Calculated properties

When La3RuAu2 (Cmmm) is calculated with r2SCAN, the closest La–Ru contact distance is 2.85 Å and the closest La–Au contact distance is 3.16 Å.

We ran r2SCAN on CaGa2TeO6 (C2/c) and found that its closest Ga–O contact distance is 1.83 Å, its closest Te–O contact distance is 1.95 Å and its closest Ca–O contact distance is 2.23 Å.

When Au(HF2)F4 (C2) is calculated with r2SCAN+rVV10, the closest H–F contact distance is 1.15 Å and the closest Au–F contact distance is 1.87 Å.

We ran r2SCAN on TiCu4Zn5 (P4/mmm) and found that its closest Cu–Zn contact distance is 2.53 Å and its closest Ti–Zn contact distance is 2.77 Å.

When In5P3Te3 (Pmm2) is calculated with r2SCAN+rVV10, the closest In–P contact distance is 2.55 Å and the closest In–Te contact distance is 2.74 Å.

When Ta8Tc (I4/mmm) is calculated with r2SCAN, the closest Ta–Tc contact distance is 2.78 Å and the shortest Ta–Ta bond length is 2.82 Å.

When BaAuSb3 (P21/m) is calculated with r2SCAN+rVV10, the closest Au–Sb contact distance is 2.75 Å and the closest Ba–Sb contact distance is 3.56 Å.

We ran r2SCAN+rVV10 on NaTl2InI6 (R3) and found that its closest In–I contact distance is 2.92 Å, its closest Na–I contact distance is 3.09 Å and its closest Tl–I contact distance is 3.48 Å.

When Sc6AgTe2 (Pnma) is calculated with r2SCAN, the closest Sc–Ag contact distance is 2.83 Å and the closest Sc–Te contact distance is 2.92 Å.

We ran r2SCAN on Ca2Zn4GeSi3 (P-4m2) and found that its closest Zn–Si contact distance is 2.37 Å, its closest Zn–Ge contact distance is 2.54 Å and its closest Ca–Si contact distance is 3.18 Å.

We ran r2SCAN+rVV10 on BaCdPoO (P63mc) and found that its closest Cd–O contact distance is 2.12 Å, its closest Ba–O contact distance is 2.64 Å and its closest Cd–Po contact distance is 2.88 Å.

We ran r2SCAN on Th8HfS17 (C2/m) and found that its closest Hf–S contact distance is 2.48 Å and its closest Th–S contact distance is 2.80 Å.

We ran r2SCAN+rVV10 on Cs2RbYBr6 (P21/c) and found that its closest Y–Br contact distance is 2.78 Å, its closest Rb–Br contact distance is 3.27 Å and its closest Cs–Br contact distance is 3.58 Å.

When La6Ir3Ge (P21/m) is calculated with r2SCAN, the closest La–Ir contact distance is 2.80 Å and the closest La–Ge contact distance is 3.14 Å.

When SmMgGa (P-62m) is calculated with r2SCAN, the closest Mg–Ga contact distance is 2.85 Å and the closest Sm–Ga contact distance is 3.13 Å.

When Sr2CrO4 (P21/m) is calculated with r2SCAN+U, the closest Cr–O contact distance is 1.74 Å and the closest Sr–O contact distance is 2.47 Å.

We ran r2SCAN on Sc2AuZn3 (Pmm2) and found that its shortest Zn–Zn bond length is 2.46 Å, its closest Au–Zn contact distance is 2.57 Å, its closest Sc–Zn contact distance is 2.93 Å and its closest Sc–Au contact distance is 2.95 Å.

We ran r2SCAN on AcSnRuO6 (P-31c) and found that its closest Ru–O contact distance is 1.96 Å, its closest Sn–O contact distance is 2.07 Å and its closest Ac–O contact distance is 2.54 Å.

When La8Si5Sb (I-4) is calculated with r2SCAN, the closest La–Si contact distance is 3.05 Å and the closest La–Sb contact distance is 3.21 Å.

When Rb3Ce2ScTe6 (C2/m) is calculated with r2SCAN+rVV10, the closest Sc–Te contact distance is 3.00 Å, the closest Ce–Te contact distance is 3.20 Å and the closest Rb–Te contact distance is 3.58 Å.

We ran r2SCAN on Sc2Rh12P7 (P-6) and found that its closest Rh–P contact distance is 2.23 Å, its closest Sc–P contact distance is 2.94 Å and its closest Sc–Rh contact distance is 2.94 Å.

When Ho2NBrCl2 (C2/m) is calculated with r2SCAN+rVV10, the closest Ho–N contact distance is 2.21 Å, the closest Ho–Cl contact distance is 2.71 Å and the closest Ho–Br contact distance is 2.86 Å.

When CuAt2O6 (P21) is calculated with r2SCAN+U, the closest Cu–O contact distance is 1.94 Å and the closest At–O contact distance is 1.95 Å.

When Ca4SnTe5 (I4/mmm) is calculated with r2SCAN+rVV10, the closest Ca–Te contact distance is 3.17 Å and the closest Sn–Te contact distance is 3.17 Å.